Calculated properties

* α-cristobalite SiO$_2$(101) with a single-silanol surface concentration of 4.9 × 10¹⁴ cm⁻², reaction O-Sn(NMe2)3* + H2O2 → O-Sn(NMe2)2(OOH)* + HNMe2 (co-reactant's ligand exchange; following O-H* + Sn(NMe2)4 → O-Sn(NMe2)3* + HNMe2; the grafted Sn is bonded to one O of the surface), calculated in a cell of 1.63 square nanometers: rev-vdW-DF2//r2SCAN+rVV10 (remark: r2SCAN+rVV10 missed its lab check on barriers) activation barrier (from the adsorbed state) 0.14 eV, transition-state energy (relative to the separated reactants) -0.77 eV, reverse barrier (from the adsorbed products) 0.36 eV, overall barrier (largest rise from any state to a later one, desorption included) 0.86 eV
* gas-phase dissociative ionization e⁻ + Co(MeCp)H → Co(MeCp) + H⁺ + 2 e⁻: CCSD(T)//ωB97X-D3(BJ) (remark: not checked against measurements) thermochemical threshold energy at 0 K 16.59 eV
* a 2-atom Ag cluster on monolayer 1T-SnS2, unreacted with the surface: rev-vdW-DF2 (remark: the same calculation in r2SCAN+rVV10 missed its lab check) energy of the heaped or upright form less the flat-lying form 0.33 eV
* clean (110) facet of RuO$_2$, ordered monolayer of the carboxylic acid C13H26O2 (R-COOH → RCOO* + H*, R = dodecyl, H* on a surface anion), 3.4 molecules/nm², 2 per cell: BEEF-vdW on rev-vdW-DF2 geometries (remark: not checked against measurements; r2SCAN+rVV10's magnetism here may be an artefact) work function of the uncoated surface 5.79 eV
* Si-I, point defect Ir$_{\mathrm{Si}}$, spin magnetic moments of 0 and 1 μB in charge states +1 and 0, respectively: HSE06 (remark: such energies were too low in their lab check) vertical emission energy if radiative (electron capture at charge +1) 0.39 eV, vertical photoionization energy (electron release from charge 0) 0.69 eV, vertical emission energy if radiative (hole capture at charge 0) 0.45 eV, vertical photoionization energy (hole release from charge +1) 0.75 eV
* the gas-phase ligand exchange TaHF4 + SiH4 → TaH2F3 + SiH3F: transition-state theory with Eckart tunneling on PBE0-D3(BJ)//ωB97X-D3(BJ) (remark: not checked against measurements) log10 of the rate constant in cm³ molecule⁻¹ s⁻¹ (100 °C, high-pressure limit) -24.8, log10 of the rate constant in cm³ molecule⁻¹ s⁻¹ (200 °C, high-pressure limit) -22.4, log10 of the rate constant in cm³ molecule⁻¹ s⁻¹ (300 °C, high-pressure limit) -20.8, log10 of the rate constant in cm³ molecule⁻¹ s⁻¹ (400 °C, high-pressure limit) -19.6
* reaction HCOOH* → HCO* + OH* on Ru(0001) precovered with 1.9 (MeCp) per nm², 1.59 nm² of surface per periodic cell: harmonic transition-state theory on rev-vdW-DF2 (remark: this method missed its lab check on clean surfaces' barriers) log10 of the forward rate constant in s⁻¹ (200 °C) 9.2, log10 of the forward rate constant in s⁻¹ (300 °C) 9.7, log10 of the forward rate constant in s⁻¹ (400 °C) 10.1
* MoSi2 (I4/mmm), Bi on Si's site, rich limits set by the pure elements or spontaneous vacancies, ignoring other compounds: PBEsol on r2SCAN geometries (remark: not checked against measurements; may not be converged with the cell's size) solution energy (Mo-rich, Bi from bulk Bi) 3.02 eV, solution energy (Si-rich, Bi from bulk Bi) 3.92 eV
* C adatom over second-layer C, dangling bond backed by three Si, near the SiO$_2$ interface on polar 4H-SiC, 0.5 Å into the amorphous SiO2 from interface 1, the Si face, (0001), of 4H-SiC against SiO2, total charge 0, reaction: C• + HF → C-F + H: r2SCAN (remark: one path at one site in one model; the released atom ends up bonded, not free; an end point may not be fully relaxed; the path dips below its start; not checked against measurements) reaction energy (final less initial state) -0.38 eV
* a-In–Ga–Zn–O with cation ratio In:Ga:Zn = 3:1:2, Ga atom (bonded to 4 O; 2.34 Å from the defect) at interstitial H (charge -1; as a hydroxyl; nearest metals Ga at 2.3 Å, Zn at 2.5 Å, In at 2.6 Å, In at 2.8 Å and Zn at 2.8 Å): r2SCAN (remark: such values missed their lab check; a learned potential made the glass; it may ionize in a larger cell; metals trap two of the electrons, and in HSE06 such forms are almost never as stable as charge +1) quadrupole coupling C_Q of ⁷¹Ga 35.3 MHz, field-gradient asymmetry η 0.30
* In–O bond cleavage in InCl$_2$(H$_2$O)-OIn(OH)$_2$(H$_2$O) (a cluster model of In$_2$O$_3$) by H$_2$O$_2$ in aqueous solution with the reagent's O–O bond left intact, alternative path (not the lowest found) with the incoming ligand adding to the metal first, 3 extra explicit waters, 1 M etchant: LC-ωPBE-D3(BJ)/SMD//B3LYP-D4 (remark: this method missed its lab check; the metal has fewer neighbors than in many solids, so may react far more easily than its film; the metal may hold too few waters; ωB97M-V's barriers on metals are below measured ones; forms with a further bridge, which can be much lower, were left out) Gibbs energy barrier at 25 °C (largest rise from the reactants or any minimum reached first) 37.2 kJ/mol
* InGaZnO4 (R3m) with B on 11.1% of the Ga sites (1.4×10²¹ cm⁻³), crystal with Ga and Zn in separate layers, periodic array of neutral dopants, at the undoped r2SCAN lattice, site symmetry m, no spin-orbit coupling: r2SCAN (remark: not checked against measurements; another form is close in energy, and other methods may prefer it; the valence band edge is ill-defined) shift on doping of the lowest level into which the valence band edge splits -0.230 eV, spectral weight of the lowest level into which the valence band edge splits 43 %, shift on doping of the second-lowest level into which the valence band edge splits 0.245 eV, spectral weight of the second-lowest level into which the valence band edge splits 21 %, shift on doping of the third-lowest level into which the valence band edge splits 0.287 eV, spectral weight of the third-lowest level into which the valence band edge splits 18 %
* bare amorphous InGaZnO$_4$ substrate, C atom (in C6H18N3Ti; bonded to 3 H and N; one of 6 alike) of reacted Ti(NMe2)4 (split into C6H18N3Ti (on O and Zn) and C2H6N (on Ga)), adsorbed at a surface density of 0.86 × 10¹⁴ per cm²: HSE06 ΔSCF on r2SCAN+rVV10 geometries (remark: not checked against measurements; one small patch, and a learned potential made the glass; other products may be lower) core-level C 1s binding-energy shift (relative to C bonded to 3 H and N in gaseous Ti(NMe2)4, a mean over 8 such atoms) 1.07 eV
* the reaction CHNH* → CNH* + H* on Al/Cu-terminated θ-CuAl2(101): harmonic transition-state theory on r2SCAN+rVV10//rev-vdW-DF2 (remark: the same calculation in rev-vdW-DF2 missed its lab check on barriers) log10 of the forward rate constant in s⁻¹ (200 °C) -2.7, log10 of the forward rate constant in s⁻¹ (300 °C) 0.1, log10 of the forward rate constant in s⁻¹ (400 °C) 2.1, log10 of the backward rate constant in s⁻¹ (300 °C, per site at unit coverages) 4.2
* binding of HSO$_4$⁻ to [Sn(SO$_4$)(OH)$_2$(H$_2$O)$_3$] in water with uptake of one H⁺ to form [Sn(HSO$_4$)(SO$_4$)(OH)(H$_2$O)$_3$] and H$_2$O, ligand, in any protonation state: sulfate: PBE0-D3(BJ)/SMD//B3LYP-D4 with 12 explicit outer waters (remark: not checked against measurements, and ωB97M-V/SMD's mean absolute error on binding constants is 2.5 log units) log10 of the equilibrium constant at 25 °C -3.5
* short-circuited asymmetric capacitor of tetragonal PbTiO$_3$ (001) (P4mm) on SrRuO$_3$(001) with SrO termination, topped by Pd(001), 17 cation planes thick, ending in TiO2, cubic perovskite SrRuO3 and fcc Pd strained to fit the film, abrupt single-domain model, at the bottom electrode: LDA on r2SCAN+rVV10 geometries (remark: the same calculation in r2SCAN+rVV10 missed its lab check; sensitive to spin; a band edge is near the Fermi level in r2SCAN+rVV10, so carriers may spill into the film; carriers spilled into the film in r2SCAN+rVV10, so barriers and fields reflect a pinned band edge, not the interface; includes any change in the interface's bonding) change in the electron barrier on polarization switching (pointing away from the electrode minus toward it) 1.41 eV
* Ta(CH$_3$)(NH)Cl$_2$* → Ta(NH)Cl$_2$* + CH$_3$* on the N-terminated ε-TaN(10$\bar{1}$1) surface: rev-vdW-DF2 (remark: the barrier may be far too high, as the path may not begin at the reactant's lowest pose; DFT didn't follow the whole path) Ta-C distance in the transition state (breaking bond) 2.94 Å, magnitude of the transition state's imaginary frequency (rigid slab) 106 cm-1, net Bader charge on the adsorbate in the transition state -0.73 e, zero-point correction to the forward barrier -0.04 eV
* interstitial H near the Ge(110)/GeO$_2$ interface, 1.8 Å from interface 2 in a-GeO$_2$, bonded to 1 O for q = +1 and to 1 O for q = -1: r2SCAN (remark: one site in one model; one charge is only metastable; the H stays a proton, with its electrons on the stack's own atoms; the same calculation in HSE06 missed its lab check) transition level above valence band of Ge (0/-1) 0.32 eV
* amorphous In-Ga-Zn oxide (In:Ga:Zn = 4:1:1), O atom (bonded to 3 In and 1 Zn; 2.61 Å from the defect) at an O vacancy with one H 3.6 Å away (charge -1; as H on metal; the missing O was bonded to 2 In, 1 Ga and 1 Zn; the metals nearest to the vacant site are Zn at 1.8 Å, In at 1.8 Å, Zn at 2.5 Å, In at 2.7 Å and In at 3.5 Å): LAK on r2SCAN geometries (remark: such values missed their lab check; a learned potential made the glass; it may ionize in a larger cell; metals trap two of the electrons, and in HSE06 such forms are almost never as stable as charge +1) quadrupole coupling C_Q of ¹⁷O 2.22 MHz
* monoclinic ZrO$_2$ (P2$_1$/c), point defect N$_{\mathrm{O}}$, O site with Zr coordination number 3 and average bond distance 2.09 Å, supercell moment 0 μB for charge +3, 1 μB for charge +2, metastable atomic arrangement for charge +2: HISS (remark: one charge is never the lowest (negative U); the spin is unsure; a lower electronic state was found; one vibration describes it poorly; such values missed their lab check) Huang Rhys factor (charge +3, from the geometry of charge +2) 28, effective phonon energy (charge +3, along the +3/+2 configuration coordinate) 78 meV, effective phonon energy (charge +2, along the +3/+2 configuration coordinate) 35 meV
* [VO(H$_2$O)$_5$]²⁺ + NO$_3$⁻ = [VO(NO$_3$)(H$_2$O)$_4$]⁺ + H$_2$O (aqueous), ligand, in any protonation state: nitrate: LC-ωPBE-D3(BJ)/SMD//B3LYP-D4 with no outer waters (remark: the same calculation in ωB97M-V/SMD missed its lab check; the method's mean absolute error on like measurements is 10.4 log units) log10 of the binding constant at 25 °C 2.4
* HfZrO4 (Pc), Y on Zr's site next to Y on Zr's site, polar orthorhombic phase, Hf and Zr in alternate (001) planes, charge -1, spin 1/2, about C1 symmetry, nucleus: Y with 7 O at 2.16 to 2.35 Å, part of the defect, 4.43 Å from the atom with the most spin: PBEsol on HSE06 geometries (remark: this charge is never the stable one) net spin on the atom (in its Voronoi cell) 0.001 electrons
* bare (10$\bar{1}$0) face of AlN, C atom (in C2H5; bonded to 3 H and C) of reacted GaEt3 (split into C4H10Ga (on Al and N) and C2H5 (on Al)), adsorbed at a surface density of 1.08 × 10¹⁴ per cm²: r2SCAN on r2SCAN+rVV10 geometries (remark: other products may be lower) Bader charge of C (ground state) -0.06 e, Bader charge of C (with the core hole, counting its charge) -1.11 e, adsorbate's gain of Bader electrons with the core hole (which overstates the charge transfer) 0.15
* amorphous indium zinc oxide with an atomic In:Zn ratio of 5:1, O atom (neighbours Zn at 2.11 Å (which has 5 O), In at 2.14 Å (6 O), In at 2.16 Å (5 O), In at 2.23 Å (6 O)), pristine, quenched model 6, 1 eV broadening, energies calibrated against the measured ZnO peak: r2SCAN with half a core hole (remark: such values missed their lab check; a learned potential made the glass) onset of the O K-edge absorption (where the cross-section reaches 0.25 Mb) 531.43 eV, centroid of the O K-edge absorption (over 528 to 548 eV) 538.30 eV, peak energy of the O K-edge absorption (1st of 3 peaks) 533.6 eV, peak energy of the O K-edge absorption (2nd of 3 peaks) 537.7 eV, peak energy of the O K-edge absorption (3rd of 3 peaks) 543.1 eV
* reaction Rh(CH2CHCHCH2)(Cp)* → Rh(Cp)* + CH2CHCHCH2* on Rh(111) precovered with 5.7 NH per nm², 1.57 nm² of surface per periodic cell: harmonic transition-state theory on RPBE//rev-vdW-DF2 (remark: the barrier may be too high, as the path starts above the reactants' lowest state; the saddle has no imaginary mode on a rigid slab; DFT didn't follow the whole path; may be too fast, as any rise to the separated fragments isn't counted) log10 of the reaction probability per collision from the gas (300 °C, if the layer doesn't block it) -26.9
* H_i near the Al$_2$SiO$_5$/GaN(0001) interface, 2.4 Å into the GaN from interface 2, the N face, (000-1), of GaN against Al2SiO5, bonded to 1 Ga + 1 N at charge +1, bonded to 2 Ga at charge -1: HSE06 (remark: one site in one model; one charge is only metastable; this method missed its lab check) transition level above valence band of amorphous Al2SiO5 (+1/-1) 4.19 eV, transition level below conduction band of amorphous Al2SiO5 (+1/-1) 1.52 eV
* a-In–Ga–Zn–O with cation ratio In:Ga:Zn = 2:3:1, O atom (bonded to 2 In and 2 Ga; to 1 In and 2 Ga without the defect; 3.42 Å from the defect) at an O vacancy (charge +2; the missing O was bonded to 1 In and 2 Ga; nearest metals Ga at 2.0 Å, In at 2.0 Å, Ga at 3.0 Å, Ga at 3.1 Å and Ga at 3.5 Å): LAK on r2SCAN geometries (remark: such values missed their lab check; a learned potential made the glass) quadrupole coupling C_Q of ¹⁷O -1.70 MHz
* baddeleyite-type HfO$_2$, nearest-neighbor Mg$_{\mathrm{Hf}}$–Ti$_{\mathrm{Hf}}$ pair, μ$_{tot}$(q = 0) = 0 μB, μ$_{tot}$(q = -1) = 1 μB, q = 0 in a metastable atomic configuration: HISS (remark: may be a broken-symmetry spin state; one charge is never the lowest (negative U)) mass-weighted displacement ΔQ between the charge states (0/-1) 3.82 amu^½ Å, largest displacement of an atom between the charge states (0/-1) 0.18 Å
* NbSi$_2$ (P6$_2$22), In hopping between interstitial positions: PBEsol on r2SCAN geometries (remark: not checked against measurements) migration barrier (along [001]) 1.89 eV, migration barrier (in all three dimensions) 2.23 eV, solution energy at the highest saddle (against bulk In) 6.72 eV
* gas-phase dissociative electron attachment e⁻ + B(NH2)(NHtBu)2 → B(NHtBu)2 + NH2⁻: r2SCAN-D4//ωB97X-D3(BJ) (remark: not checked against measurements) thermochemical threshold energy at 0 K 4.26 eV
* V$_2$AlC (P6$_3$/mmc), point defect Re$_{\mathrm{i}}$: r2SCAN magnetic moment of Re 0 μB, relaxation volume 17.8 Å³, shortest Re-Al distance 2.29 Å, shortest Re-V distance 2.49 Å
* bare W(110), C atom (bonded to 3 H and N; one of 9 alike) of intact adsorbed Ta(NMe2)5, coverage 0.88 per nm²: RPBE ΔSCF on r2SCAN+rVV10 geometries (remark: not checked against measurements; partly dissociated, with a bond stretched by over 18%; at best metastable, as a reacted form is lower) core-level C 1s binding-energy shift (relative to C bonded to 3 H and N in gaseous Ta(NMe2)5, after adding the adsorbate-free surface's work function) -0.74 eV